formula & system & functional & remark & result \\
\hline
gas-phase reaction Al(tBu)3 + H2O → Al(tBu)2(OH) + isobutane & - & ωB97M(2)//PBE0-D3(BJ) & not checked against measurements; the reactants first form a complex; the barrier from the reactants' complex may be much higher & ΔH‡ (298 K), one step, relative to separated reactants -15.1 kJ mol⁻¹ \\
gas-phase conversion of AlH(CH3)2 to AlH(SiH3)(CH3) via silylation by Si2H6 with release of SiH3CH3 & - & ωB97M-V//ωB97X-D3(BJ) & not checked against measurements & activation enthalpy at 298 K relative to the separated reactants on the singlet surface 129.1 kJ mol⁻¹ \\
the gas-phase reaction Cd(NMe2)2 → CdH(NMe2) + MeN=CH2 & - & PBE0-D3(BJ) & not checked against measurements & one-step enthalpic barrier at 298 K 170.7 kJ mol⁻¹; single-step entropy of activation, ΔS‡, at 298 K and 1 bar -3 J/(mol K) \\
gas-phase protolysis Mo(CH2CHCH2)Cp(CO)2 + CH3OH → Mo(CH3O)Cp(CO)2 + CH3CHCH2 & - & r2SCAN-D4//ωB97X-D3(BJ) & the same calculation in ωB97M-V missed its lab check on activation energies; part of the path wasn't followed, so the barrier may be higher & activation enthalpy at 298 K relative to the separated reactants on the singlet surface 62.4 kJ mol⁻¹ \\
gas-phase reaction SnCl3(NiPr2) → SnCl3(NHiPr) + propene & - & ωB97M-V//PBE0-D3(BJ) & not checked against measurements & one-step enthalpic barrier at 298 K 288.9 kJ mol⁻¹; Gibbs activation energy of the one-step reaction at 298 K and 1 bar 290 kJ mol⁻¹; Gibbs activation energy of the one-step reaction at 500 K and 1 bar 290 kJ mol⁻¹; Gibbs activation energy of the one-step reaction at 700 K and 1 bar 291 kJ mol⁻¹ \\
gas-phase reaction SiH3(NHEt) → SiH2 + EtNH2 & - & PBE0-D3(BJ) & not checked against measurements; the saddle lies below the separated products & one-step enthalpic barrier at 298 K 272.0 kJ mol⁻¹; single-step entropy of activation, ΔS‡, at 298 K and 1 bar -6 J/(mol K) \\
gas-phase reaction Al(N(CH3)2)2(iPr-amd) → Al(CH3CH(CH2)NC(CH3)NCH(CH3)CH3)(N(CH3)2) + HN(CH3)2 & iPr-amd: N,N'-diisopropylacetamidinate & RPBE//PBE0-D3(BJ) & the same calculation in ωB97M-V missed its lab check on main-group barriers & enthalpy barrier at 298 K for one step 206.5 kJ mol⁻¹ \\
gas-phase reaction SiH2Cl2 + H2O → SiH2Cl(OH) + HCl & - & ωB97M-V//PBE0-D3(BJ) in PySCF & not checked against measurements; the barrier from the reactants' complex may be much higher & ΔH‡ (298 K), one step, relative to separated reactants 55.0 kJ mol⁻¹ \\
bimolecular gas-phase exchange RhCl3 + Si2H6 → RhHCl2 + SiH3SiH2Cl & - & CCSD(T)//ωB97X-D3(BJ) & not checked against measurements; a ground state's spin is unsure; its basis overbinds saddles with such heavy atoms, so the barrier is probably too low & ΔH‡(298 K) relative to separated reactants on the triplet surface -59.4 kJ mol⁻¹ \\
gas-phase reaction NbCl5 + SiH4 → NbHCl4 + SiH3Cl & - & ωB97M(2)//PBE0-D3(BJ) & not checked against measurements & ΔH‡ (298 K), one step, relative to separated reactants 73.9 kJ mol⁻¹ \\
protolytic elimination of C2H6 from Zn(C2H5)2 + HCl to form Zn(C2H5)Cl in the gas phase & - & CCSD(T)//ωB97X-D3(BJ) & the same calculation in ωB97M-V missed its lab check on activation energies; its basis overbinds saddles with such heavy atoms, so the barrier is probably too low & activation enthalpy at 298 K relative to the separated reactants on the singlet surface 22.5 kJ mol⁻¹ \\
gas-phase reaction AsI3 + NH3 → AsI2(NH2) + HI & - & r2SCAN-D4//PBE0-D3(BJ) & not checked against measurements; the saddle lies below the separated products; the barrier from the reactants' complex may be much higher & ΔH‡ (298 K), one step, relative to separated reactants 46.5 kJ mol⁻¹ \\